Computed values

formula & system & method & largest spin moment on one atom [μB] \\
\hline
Cs$_{4}$RuO$_{4}$ & (010)-oriented film, thickness t ≈ 13 Å (ordered-cell indices) & r²SCAN & 1.123 \\